Simulation summary

formula, symmetry, case, functional, remark, heat of formation [eV/atom], experimental value
SrIn, Cmcm, -, PBEsol, -, -0.46, -
Mo₂CrTiN₄, P3̄m1, -, MACE-MPA-0 (machine-learned potential), -, -0.72, -
KPtH₃, P6₃/mmc, -, rVV10, -, -0.23, -
Zr₃SiAs, Cmcm, -, PBEsol, -, -0.82, -
V₃Mo₅, Im3̄m, -, r²SCAN+rVV10, -, -0.12, -
Sc₅Hf₃C₈, R3̄m, -, HSE06, -, -0.52, -
Ag₃Al₅, Pmmm, -, HSE06, doubtful: it includes the strain energy of another functional's geometry, 0.04, -
MgHf3Ir2NiIn2, Amm2, -, r²SCAN+rVV10, -, -0.61, -
ordered MgYRh₂Sn₀.₅Si₁.₅, C2/m, "P1̄-ordered, unlike-pair fraction 46%", HSE06, doubtful: it includes the strain energy of another functional's geometry, -0.97, -
Sc8Sn4TeSe3, R-3m, -, r²SCAN, -, -1.18, -
LaAlAs2O6, R-3, -, MACE-MPA-0 (machine-learned potential), -, -2.21, -
K₂AgF₃, P3̄m1, -, r²SCAN, -, -2.33, -
zinc polonide, Fm3̄m, -, PET-MAD-S 1.6 (machine-learned potential), -, -0.10, -
metacinnabar (mercury sulfide), -, -, vdW-DF-cx, -, -0.36, "formation enthalpy = -53.6 kJ/mol (metacinnabar, 298 K)"
CaMgTl₂Al, I4̄m2, -, rSCAN, doubtful: it includes the strain energy of another functional's geometry, -0.20, -
ordered HfSe₁.₂₅S₀.₇₅, Pm, "Pm-ordered, unlike-pair fraction 54%", rVV10, -, -1.43, -